First-principles data

TiV₂Au (space group P4₂/mmc) / r²SCAN / states at the Fermi level: 0.93 per eV per atom
Ti2Pd2Sn (space group R-3m) / r²SCAN / mean interband ε2 from 800 to 2500 nm: 29